| formula | space group | system | functional | remark | result |
|---|---|---|---|---|---|
| bixbyite In2O3 | #206 | complex of a F interstitial defect and a H interstitial defect, μ_tot(q = +1) = 1 μB, μ_tot(q = 0) = 0 μB | DD-r2SCAN | from an extrapolated curve; such barriers missed their lab check, and real ones can be far lower | E_b (Marcus), electron capture, q = +1 0.79 eV |
| 4H-SiC | - | complex of Cl on the C site and vanadium on the Si site, on the hexagonal C and hexagonal Si sites, magnetic moment 2 μB in the 0 charge state and 3 μB in the -1 state, metastable configuration at charge 0 | HISS | the spin is unsure; depends on the cell's size; such barriers missed their lab check, and real ones can be far lower | E_b (Marcus), electron capture, q = 0 0.00 eV |
| diamond cubic Si | - | complex of substitutional Ge and substitutional Pt, μ_tot(q = 0) = 0 μB, μ_tot(q = -1) = 1 μB | DD-r2SCAN | the spin is unsure; the pair isn't bound at some charges; other motions may carry the capture; the carrier changes its orbital on the way; such barriers missed their lab check, and real ones can be far lower | nonradiative hole capture barrier in the Marcus approximation, charge state -1 before capture 1.12 eV |
| beta-Ga2O3 | - | complex of Zr on the Ga site and a vacant O site, Ga site with 6 O neighbours at a mean 2.00 Å and O site with 3 Ga neighbours at a mean 1.87 Å, magnetic moment 0 μ_B at q = +1 and 1 μ_B at q = 0 | DD-r2SCAN | the pair isn't bound at some charges; the host also self-traps holes; from an extrapolated curve; such barriers missed their lab check, and real ones can be far lower | nonradiative hole capture barrier in the Marcus approximation, charge state 0 before capture 2.13 eV |